Calculated properties

crystal, space group, system, theory, remark, result
a-InGaZnO (In:Ga:Zn = 2:1:2), -, "Ga atom (neighbours O at 1.84, 1.91, 2.07 and 2.20 Å; H at 1.68 Å; nearest metal Zn at 2.91 Å; 1.68 Å from the defect) at an O vacancy holding one H (charge +1; as H on metal; the missing O was bonded to 1 In, 1 Ga and 1 Zn; nearest metals Ga at 1.8 Å, Zn at 1.9 Å, In at 2.2 Å, In at 3.5 Å and Ga at 3.5 Å)", HSE06 ΔSCF on r2SCAN geometries, "not checked against measurements; a learned potential made the glass; without the cell's charged background, about 0.2 eV higher per unit of positive charge", "Ga 2p chemical shift in binding energy, referenced to the average of all Ga sites in the defect-free film 0.31 eV"
SiH2(NEt2)2 adsorbed on bare TiN(100), -, molecularly adsorbed at 0.56 per nm², r2SCAN+rVV10, -, "distortion energy of the surface on adsorption 0.39 eV; deformation energy of the adsorbate 2.12 eV; interaction term of the adsorption energy, with adsorbate and surface in their deformed geometries -5.14 eV; nonlocal vdW term of the adsorption energy -0.99 eV"
amorphous InGaZnO₄ cooled from the melt at 270 K/ps, -, "O atom (bonded to 2 In, 1 Ga and 1 Zn; to 2 In and 1 Ga without the defect; 2.79 Å from the defect) at an O vacancy holding one H (charge -1; as H on metal; the missing O was bonded to 1 In, 1 Ga and 1 Zn; nearest metals Zn at 1.6 Å, In at 2.0 Å, Ga at 2.5 Å, Zn at 3.1 Å and Zn at 3.5 Å)", r2SCAN, "such values missed their lab check; a learned potential made the glass; it may ionize in a larger cell; metals trap two of the electrons, and in HSE06 such forms are almost never as stable as charge +1; includes a lasting rearrangement of the glass", C_Q (e²qQ/h) of ¹⁷O 3.87 MHz; asymmetry ηQ of the quadrupole coupling tensor 0.47
C, Fd-3m, "vacancy of C next to interstitial H, charge -2, spin 1/2, about Cs symmetry, nucleus: H with 1 C at 1.10 Å, part of the defect, 1.96 Å from the atom with the most spin", HSE06, -, weakest principal component of the ¹H hyperfine interaction 5.09 MHz; intermediate-magnitude principal value of the ¹H hyperfine tensor 10.8 MHz; ¹H HFC Azz (principal value of largest magnitude) -13.7 MHz
clean (0001) facet of Ru, -, "dicarbonyl(cyclopentadienyl)cobalt adsorbed on a full inhibitor layer of acetylacetone (enol) (bound by Hacac → C5H7O2* + ½ H2; 2.5 per nm²), less one molecule per cell,, 1.57 nm² surface unit cell", r2SCAN+rVV10, -, shortest distance from the molecule's H to the surface's Ru 2.30 angstrom; height of the precursor's Co relative to the undisturbed layer's topmost non-H atom 2.0 angstrom; Q_Bader(adsorbate) -0.03 e
coincidence interface of Cu(111) with Ti(0001), -, "4:3 interface supercell, azimuthal rotation 30°, misfit strain of -0.6% and -0.6% taken up by Ti", r2SCAN, an idealized interface, minimum interfacial Cu-Ti distance 2.49 angstrom
H-terminated Si(111) (one H per top-layer Si atom), -, "surface Si atom (bonded to H and 2 Si, and to O of the adsorbate; 0.3 Å above the adsorbate-free surface's top heavy atom) beside reacted MoO2Cl2 (split into Cl2MoO (on H and Si) and O (on Si)), surface coverage 0.87 nm⁻²", r2SCAN on r2SCAN+rVV10 geometries, other products may be lower, "atoms-in-molecules (AIM) charge on Si in the ground state 1.33 e; Bader charge on Si in the core-hole state, including the charge of the hole 0.34 e"
RuAl, Pm-3m, "interstitial B, most stable site, B next to 2 Al and 4 Ru", r2SCAN, "rough, from a coarse k-mesh", Ω_rel 10.1 Å^3
the Σ19 (532)[-111] symmetric tilt grain boundary in bcc Nb, -, -, r2SCAN, may depend on the cell's size, distance from the center of the largest interstitial hole to the nearest nucleus 2.01 angstrom
Ni2Si, Pnma, "Ti on Ni's site, the 4c Ni site whose nearest neighbor is Si at 2.29 Å", PBEsol + defect scattering theory, not checked against measurements, orientationally averaged specific residual resistivity (dilute limit) 43.1 μΩ cm per at.%
Cu replacing Co at the Σ11 (113)[1-10] STGB in fluorite-structure CoSi₂, -, areal solute density 1/0.94 nm⁻², RPBE, not checked against measurements; the fracture surfaces are metastable, "Rice-Wang change in work of separation per solute atom, solute at its most stable site on either fracture surface (negative if embrittling) -0.92 eV"
α-Ga₂O₃, "R-3c, rhombohedral", "substitutional As impurity at the Ga site, q = +2, n_def = 1 × 10²⁰ cm⁻³, no scattering by free carriers", HSE06 (partly with r2SCAN force constants) + T-matrix and Boltzmann transport, the same calculation in r2SCAN missed its lab check on dopants that give free carriers; the defect's scattering is probably a little low, mean defect scattering rate of 1.5 THz phonons 0.66 ns⁻¹; mean defect scattering rate of 2 THz phonons 2.8 ns⁻¹; mean defect scattering rate of 3 THz phonons 32 ns⁻¹; mean defect scattering rate of 4 THz phonons 63 ns⁻¹; mean defect scattering rate of 6 THz phonons 50 ns⁻¹; mean defect scattering rate of 8 THz phonons 87 ns⁻¹
wurtzite GaN, -, "complex formed by H at an interstitial site and a substitutional As impurity at the N site, charge -1, Cs symmetry, local vibrational mode: the 3rd highest of 3", PBEsol at r2SCAN's lattice, -, ω_harm 1152 cm⁻¹
gas-phase dissociative ionization e⁻ + RhCp(CO)(CNMe) → RhCp(CNMe) + CO⁺ + 2 e⁻, -, CNMe: methyl isocyanide, PBE0-D3(BJ)//ωB97X-D3(BJ), not checked against measurements; a ground state's spin is unsure, 0 K thermochemical threshold energy 16.48 eV
isolated neutral Pd–Hg atom pair, -, most stable electronic state found within the spin-unrestricted approach, scalar-relativistic r2SCAN, -, net number of unpaired electrons at 2 Å 0.00; net number of unpaired electrons at 2.2 Å 0.00; net number of unpaired electrons at 2.4 Å 0.00
"gold cluster containing 6 atoms, supported on aluminum(111)", -, no reaction with the surface, RPBE, "the same calculation in r2SCAN+rVV10 missed its lab check; a larger cell may hold a lower, longer shape", energy of the heaped or upright form less the flat-lying form 0.39 eV
cyclo[CH2CH2CHCHCH] adsorbed on Ru/Si-terminated CsCl-type RuSi(110), -, -, optB88-vdW//rev-vdW-DF2, the same calculation in rev-vdW-DF2 missed its lab check, formation energy with CH₄(g) and H₂(g) as reference states 4.43 eV
α-AlF₃(11-20) slab, -, "reaction Al(acac)2* + F* + Sn(acac)2(g) → Al(acac)3* + SnF(acac)(g) at a top Al atom (originally bonded to 5 F), surface unit cell of 1.39 nm²", rev-vdW-DF2//r2SCAN+rVV10, not checked against measurements; a state may be metastable, reaction energy of the ligand uptake step 0.25 eV
amorphous Ga-Zn-O with Ga:Zn = 1:2, -, "O atom (bonded to 2 Ga and 1 Zn; 3.50 Å from the defect) at interstitial H (charge -1; as a hydroxyl; nearest metals Zn at 2.4 Å, Ga at 2.4 Å, Zn at 2.4 Å, Zn at 2.7 Å and Zn at 2.7 Å)", HSE06 on r2SCAN geometries, "such values missed their lab check; a learned potential made the glass; metals trap two of the electrons, and in HSE06 such forms are almost never as stable as charge +1", C_Q (e²qQ/h) of ¹⁷O 5.16 MHz
monoclinic HfO2, P21/c, "vacancy of Hf next to interstitial Li, in its lowest form at each charge", DD-r2SCAN, not checked against measurements, "ΔV_rel (q = -1, EF = EV) 3.2 Å^3; relaxation volume (charge state -1, electron reservoir at the CBM) 1.9 Å^3; dΔE_f/dε for (001) in-plane biaxial strain (positive in tension), q = -1, εF = 0 at the VBM -16 meV/%; formation energy change per unit tensile strain under [100] uniaxial stress, q = -1, EF at the valence band maximum -101 meV/%"
Mo(110)-(2×1) with 0.5 ML of O in threefold hollow sites, -, "Ge atom (bonded to 4 H) of intact adsorbed GeH4, surface coverage 0.89 nm⁻²", RPBE ΔSCF on r2SCAN+rVV10 geometries, "not checked against measurements; a 3p hole stands in for the 3d one; at best metastable, as a reacted form is lower", EB(Ge 3d5/2) + Φ(adsorbate-free surface) − EB(Ge 3d5/2 of Ge bonded to 4 H in gas-phase GeH₄) -1.71 eV
gas-phase reaction Ag(hfac) → Ag + hfac, -, hfac: hexafluoroacetylacetonato, ωB97M-V//PBE0-D3(BJ), not checked against measurements, ΔH_diss(298 K) of the bond 295.6 kJ/mol; G(products) − G(reactants) at 298 K and 1 bar 253 kJ/mol; G(products) − G(reactants) at 500 K and 1 bar 222 kJ/mol; G(products) − G(reactants) at 700 K and 1 bar 192 kJ/mol
isolated neutral Ne–Bi atom pair, -, "lowest electronic state found, relative to the separated-atom limit", scalar-relativistic Hartree-Fock, "not checked against measurements; lacks spin-orbit coupling, which matters here", pair interaction energy at an interatomic distance of 1.5 Å 14.30 eV; pair interaction energy at an interatomic distance of 1.6 Å 10.11 eV; pair interaction energy at an interatomic distance of 1.8 Å 5.611 eV; pair interaction energy at an interatomic distance of 2 Å 3.283 eV; pair interaction energy at an interatomic distance of 2.2 Å 1.879 eV; pair interaction energy at an interatomic distance of 2.4 Å 1.082 eV
"borophosphosilicate glass (Si₂₈B₆P₄O₇₅, B:P:Si = 3:2:14)", -, "reaction P-O + HF → P-F + H-O of one molecule with one P-O bond, single site picked for low TS energy, d(P–O) = 1.56 Å, attacked P coordination 4 O, leaving O coordination 1 P + 1 Si, ∠P–O–Si = 147°", rev-vdW-DF2 on r2SCAN+rVV10 geometries, the same calculation in r2SCAN+rVV10 missed its lab check on reaction energies; the glass is a bond-switching model, ΔEr with respect to the isolated gas molecule and the empty glass host (exothermic if < 0) -0.43 eV
polar-face SiO₂/4H-SiC interface model 3, -, C atom (bonded to 3 Si at 1.80 Å; 0.0 Å from the defect's centre; 0.7 Å into the 4H-SiC from the interface at the C face (000-1) of 4H-SiC) at a C dangling bond (backed by three Si) (charge -1; 0.7 Å into the 4H-SiC from the interface at the C face (000-1) of 4H-SiC) in a stack, r2SCAN ΔSCF on HSE06 geometries, atoms' shifts narrowly missed their lab check; one small model of the interface, C 1s chemical shift relative to the same atom in the absence of the defect -2.43 eV
an antiparallel bilayer of CdI2-type PbCl2 on InSe sliding from AbbA BaC to AbbA CbA stacking, -, "sites lettered from the bottom, anions in capitals, strained to a common lattice", optB86b-vdW, not checked against measurements, "lattice parameter 4.086 angstrom; shift in the vacuum electrostatic potential step, Δ(V_above − V_below) 34.8 mV; switchable 2D polarization (half the absolute change in out-of-plane dipole moment per unit area) 0.154 pC/m"
electron-impact ion-pair formation from gas-phase TaO(OH)₃ yielding TaO(OH)₂⁺ and OH⁻, -, -, ωB97M-V//ωB97X-D3(BJ), not checked against measurements, 0 K thermochemical threshold energy 11.57 eV
gaseous Zn(NEtMe), -, name: (ethylmethylamido)zinc, ωB97M-V without VV10//ωB97X-D3(BJ), -, μ 0.39 D
α-quartz GeO₂, "P3₁21, trigonal", "substitutional In impurity at the Ge site, under the most favourable growth conditions for the dopant, Δμ_In = -3.2 eV and Δμ_Ge = -3.08 eV relative to the elemental phases", r2SCAN with HSE06 band edges, not converged with the cell's size; an unsure finite-size correction; not checked against measurements, E_form at the VBM (q = +3) -0.98 eV
gas-phase reaction InH2I → InH2 + I, -, -, a collision-limit estimate on ωB97M-V//PBE0-D3(BJ), not checked against measurements, "maximum possible log10 k∞ at 200 °C, k∞ in s⁻¹ -16.0; maximum possible log10 k∞ at 300 °C, k∞ in s⁻¹ -10.5; maximum possible log10 k∞ at 400 °C, k∞ in s⁻¹ -6.6"
gaseous GeMeI, -, name: iodo(methyl)germanium, ωB97M-V//ωB97X-D3(BJ), -, "Ge 4p contribution to the orbital occupied by the extra electron at the optimized anion geometry 89 %; I 5p contribution to the orbital occupied by the extra electron at the optimized anion geometry 6 %; r_rms (added-electron orbital, anion at its optimized geometry) 2.0 angstrom"
clean (110) facet of W, -, "reaction Mo(C6H6)2 → C12H11Mo* + H* (by C-H scission) at a full inhibitor layer of aniline (bound by aniline → C6H6N* + ½ H2; 2.0 per nm²), 1.48 nm² surface unit cell", r2SCAN+rVV10, a spectator ligand has slipped on or left its metal; an unconfirmed saddle; other bonds change too, reacting C-H distance at the transition state 1.57 angstrom; reacting H-W distance at the transition state 1.82 angstrom; reacting C-W distance at the transition state 2.03 angstrom